DFT (r2SCAN) predicts that EuHg5 (Cmmm) has a formation energy per atom of -0.32 eV/atom. DFT (r2SCAN) predicts that tetragonal Zn$_3$Au$_2$Rh (#123) has a DOS at the Fermi level (SOC included) of 0.24 per eV per atom. r2SCAN+U predicts that NiP2TeO8 (P21/m) has a main component V$_{zz}$ of the EFG tensor at Ni of -10.7 ×10²¹ V/m², a η of the EFG at Ni of 0.03, a magnitude of C$_Q$(Ni) of 42.0 MHz, a highest-frequency Ni NQR line of 21.0 MHz, a main component V$_{zz}$ of the EFG tensor at Te of -39.3 ×10²¹ V/m² and a η of the EFG at Te of 0.22. DFT (r2SCAN) gives tetragonal Ga$_3$Ir$_4$Sc (#123) a g(E$_F$) of 0.22 per eV per atom.